- TiRu in Pm-3m, #221, vacancy-mediated Ni diffusion, Ru-site species + V_Ru pair, chemical-potential range cut off by elemental precipitation or spontaneous vacancies, stability against other compounds not imposed: PBEsol on r2SCAN geometries (remark: the same calculation in r2SCAN missed its lab check; an upper bound; diffusion in real samples may be far faster) activation energy of diffusion with equilibrium vacancies, Ru-rich 6.60 eV, activation energy of diffusion with equilibrium vacancies, Ti-rich 5.09 eV
- hafnium(IV) carbide in Fm-3m, #225, vacancy-mediated Ge diffusion, Hf-site species + V_Hf pair, chemical-potential range cut off by elemental precipitation or spontaneous vacancies, stability against other compounds not imposed: PBEsol on r2SCAN geometries (remark: the same calculation in r2SCAN missed its lab check; diffusion in real samples may be far faster) activation energy of diffusion with equilibrium vacancies, Hf-rich 11.24 eV, activation energy of diffusion with equilibrium vacancies, C-rich 10.02 eV
- AlTa2C in P6_3/mmc, #194, vacancy-mediated Na diffusion, substituting for Al, as a complex with a vacant Al site: DFT-r2SCAN (remark: this method missed its lab check; diffusion in real samples may be far faster) equilibrium-vacancy diffusion activation energy with μ_Al set to bulk Al 3.95 eV
- Al3Ni2 in P-3m1, #164, vacancy-mediated Si diffusion, Al-site species + V_Al pair, chemical-potential range cut off by elemental precipitation or spontaneous vacancies, stability against other compounds not imposed: DFT-r2SCAN (remark: this method missed its lab check; diffusion in real samples may be far faster) activation energy of diffusion with equilibrium vacancies, Ni-rich 3.17 eV, activation energy of diffusion with equilibrium vacancies, Al-rich 4.23 eV
- dipalladium silicide in P-62m, #189, vacancy-mediated Hf diffusion, Pd-site species + V_Pd pair, chemical-potential range cut off by elemental precipitation or spontaneous vacancies, stability against other compounds not imposed: PBEsol on r2SCAN geometries (remark: the same calculation in r2SCAN missed its lab check; the whole cell distorts, so it may depend on the cell's size; diffusion in real samples may be far faster) activation energy of diffusion with equilibrium vacancies, Pd-rich 3.18 eV, activation energy of diffusion with equilibrium vacancies, Si-rich 2.04 eV
- rhenium in P6_3/mmc, #194, vacancy-mediated vanadium diffusion, substituting for Re, as a complex with a vacant Re site: PBEsol on r2SCAN geometries (remark: the same calculation in r2SCAN missed its lab check on differences between solutes) diffusion activation energy at the equilibrium vacancy concentration 4.93 eV, extrinsic diffusion activation energy (fixed vacancy concentration) 1.44 eV
- nickel disilicide in Fm-3m, #225, vacancy-mediated Al diffusion, Si-site species + V_Si pair, chemical-potential range cut off by elemental precipitation or spontaneous vacancies, stability against other compounds not imposed: PBEsol on r2SCAN geometries (remark: the same calculation in r2SCAN missed its lab check; an upper bound; diffusion in real samples may be far faster) activation energy of diffusion with equilibrium vacancies, Ni-rich 1.38 eV, activation energy of diffusion with equilibrium vacancies, Si-rich 2.06 eV
- molybdenum mononitride in Pnma, #62, vacancy-mediated Bi diffusion, replacing molybdenum, paired with a molybdenum vacancy, axes b < c < a, rich limits from the pure elements or spontaneous vacancy formation, competing compounds not considered: DFT-r2SCAN (remark: this method missed its lab check; the perfect host can distort, which makes this less sure; a structure wasn't relaxed in its final electronic state; diffusion in real samples may be far faster) activation energy of diffusion with equilibrium vacancies, Mo-rich 2.64 eV, activation energy of diffusion with equilibrium vacancies, N-rich 1.61 eV